DFT results

## ordered Zr₂.₅Ti₀.₅O₄ (space group Cmmm)
r2SCAN meta-GGA results
avg. distance from Zr to its 6 NNs: 2.209 angstrom